Computed values

With r²SCAN+rVV10, we obtain for perovskite CaTiO3 with 7 Hf for Ti in 8 formula units (one quasi-random cell, stress-free, space group P-1, pseudocubic axes a ≤ b ≤ c) (remark: this method missed its lab check) a wavenumber of the soft transverse optical phonon polarised along a of 92 cm-1, a b-axis soft-mode frequency of 246 cm-1, a frequency of the c-polarised soft phonon of 195 cm-1, a soft-mode fraction of the ionic dielectric constant along a of 0.17, a relative contribution of the soft mode to the lattice dielectric constant along b of 0.09 and a fraction of the c-axis ionic permittivity due to the soft mode of 0.14. Calculations on F-43m GaAs with [Be_Ga] = 1.4×10²¹ cm⁻³ (6.25% of Ga sites) (regularly spaced neutral dopants, constrained to the pristine r2SCAN cell, no SO coupling) with LAK on r²SCAN geometries (remark: not checked against measurements) yield a VBM position above EF of 0.335 eV and a depth of the Fermi level below the CBM of 1.785 eV. Calculations on gaseous Ge2H6 (name: digermane) with binary-encounter-Bethe (BEB) theory on Hartree-Fock orbitals with an ωB97M-V threshold (remark: not checked against measurements) yield a Maxwellian electron-impact ionization rate coefficient at Te = 2 eV of 2.5e-16 m³/s, a Maxwellian electron-impact ionization rate coefficient at Te = 3 eV of 2.2e-15 m³/s, a Maxwellian electron-impact ionization rate coefficient at Te = 5 eV of 1.5e-14 m³/s and a Maxwellian electron-impact ionization rate coefficient at Te = 10 eV of 7.4e-14 m³/s. Calculations on P21/c HfO₂ co-doped with 6.25% Al and 3.12% Ce on the cation sublattice, charge-compensated by vacancies on 1.56% of O sites (fully relaxed, single Hf₂₉Al₂CeO₆₃ SQS) with DFT-PBEsol (remark: not checked against measurements) yield a smallest pseudocubic lattice constant of 5.099 angstrom, a length of the middle pseudocubic axis of 5.155 angstrom and a longest pseudocubic lattice parameter of 5.261 angstrom. Calculations on fcc Rh Σ3(111)[1-10] symmetrical tilt grain boundary with H solute (1 solute atom per 0.75 nm²) with DFT-PBEsol (remark: only its sign in r2SCAN was checked against measurements) yield a Δ(2γ_int) per solute atom in the Rice-Wang model, solute at its most stable site on either fracture surface (negative = embrittling) of -0.82 eV. With PBE0-D3(BJ), we obtain for the gas-phase reaction GeH3(OH) → GeH2 + H2O (remark: not checked against measurements) a ΔH‡_298K for a single step of 231.8 kJ mol⁻¹ and a one-step entropy change on activation at 298 K and 1 bar of 3 J/(mol K). With r²SCAN on HSE06 geometries, we obtain for Ge_Si-Vac_Si in beta-silicon nitride (spin-1/2 center with charge -1 and roughly C1 symmetry) a spin population summed over all Ge atoms of 0.00 electrons, a spin population summed over all N atoms of 0.99 electrons and a spin population summed over all Si atoms of 0.01 electrons. With r²SCAN-D4/SMD//B3LYP-D4, we obtain for the aqueous cleavage of the Si-O bond of Si(OH)3-OH by water (helped by H3PO4) (1 M etchant, 3 more waters treated explicitly, associative channel) (remark: this method missed its lab check; the change with temperature is unreliable) a log₁₀(k_TST/s⁻¹) per bond (80 °C, [etchant] = 1 M) of 1.0 and a log₁₀(k_TST/s⁻¹) per bond (160 °C, [etchant] = 1 M) of 1.2. Calculations on a Zn atom (bonded to 4 O; to 5 O without the defect; 2.32 Å from the defect) at an O vacancy (charge 0; the missing O was bonded to 1 In, 1 Ga and 2 Zn; nearest metals Zn at 1.7 Å, Ga at 1.8 Å, Zn at 2.3 Å, In at 2.4 Å and Zn at 2.9 Å) in amorphous phase of InGaZnO₄ (3 K/ps quench) with LAK on r²SCAN geometries (remark: such values missed their lab check; a learned potential made the glass) yield a ⁶⁷Zn quadrupole coupling constant (C_Q) of 20.6 MHz. Calculations on the gas-phase reaction WCl3(OH)3 → WCl3(OH)2 + OH with a collision-limit estimate on ωB97M-V//PBE0-D3(BJ) (remark: not checked against measurements) yield an upper limit of log10 k∞ (k∞ in s⁻¹) at 200 °C of -11.9, an upper limit of log10 k∞ (k∞ in s⁻¹) at 300 °C of -6.6 and an upper limit of log10 k∞ (k∞ in s⁻¹) at 400 °C of -2.9. With rev-vdW-DF2, we obtain for an antiparallel bilayer of PtS2 sliding from AbC AcB to AbC BaC stacking (under a vertical pressure of 8 GPa, sites lettered from the bottom, anions in capitals) (remark: the same calculation in r2SCAN+rVV10 missed its lab check; sensitive to the choice of valence shells) a domain wall width w_shear (FK model) of 1.64 nm. With r²SCAN ΔSCF on r²SCAN+rVV10 geometries, we obtain for an O atom (bonded to C, and to Ga of the surface) of intact adsorbed acetic acid on bare (110) face of GaAs (areal coverage of 0.74 per square nanometer) (remark: not checked against measurements; less sure, as electrons probably drifted into a level that the hole pulls down) an O 1s core-level shift (CLS) from the line of O bound to C in gas-phase AcOH of -0.29 eV and an electronic relaxation part of the oxygen 1s XPS shift, referenced to O attached to C in AcOH vapour of -2.30 eV.